First-principles data

Calculations on Ba3InAs3 (space group Pnma) with r2SCAN yield a magnetic moment of 0.00 Bohr magnetons per atom.

Calculations on Hf3Sn (space group P42/n) with r²SCAN+rVV10 yield a magnetic moment of 0.00 Bohr magnetons per atom.

Calculations on GaSiO3 (space group P1) with r2SCAN yield a magnetic moment of 0.00 Bohr magnetons per atom.

With r²SCAN+rVV10, we obtain for Zr5Ge2Sb2 (space group Cmce) a magnetic moment of 0.00 Bohr magnetons per atom.

Calculations on Ca2PtN2 (space group I4/mmm) with r²SCAN+rVV10 yield a magnetic moment of 0.00 Bohr magnetons per atom.

With PBEsol, we obtain for Ca8Ge7AsO24 (space group P-1) a magnetic moment of 0.00 Bohr magnetons per atom.

With r2SCAN, we obtain for LaNiCd (space group Cmcm) a magnetic moment of 0.00 Bohr magnetons per atom.

With r²SCANh, we obtain for Sc18Mo2TeO36 (space group P-3) a magnetic moment of 0.00 Bohr magnetons per atom.

With r2SCAN, we obtain for MnCoAl5 (space group P4/mmm) (remark: the magnetic order is undecided) a magnetic moment of 0.50 Bohr magnetons per atom.

With HSE06, we obtain for SrAgP (space group P6_3/mmc) a magnetic moment of 0.00 Bohr magnetons per atom.

Calculations on Sr3PtP4 (space group Immm) with r2SCAN yield a magnetic moment of 0.00 Bohr magnetons per atom.

Calculations on TaNb3Te8 (space group P-6m2) with r²SCAN+rVV10 (remark: the magnetic order is undecided) yield a magnetic moment of 0.01 Bohr magnetons per atom.

With r2SCAN, we obtain for Ni3In2O8 (space group C2/m) a magnetic moment of 0.00 Bohr magnetons per atom.

Calculations on V3SiC (space group Cmcm) with r²SCAN+rVV10 yield a magnetic moment of 0.00 Bohr magnetons per atom.

Calculations on Nb3Bi (space group Pm-3n) with r2SCAN yield a magnetic moment of 0.00 Bohr magnetons per atom.

Calculations on monoclinic wolframite scandium niobate with HSE06 yield a magnetic moment of 0.00 Bohr magnetons per atom.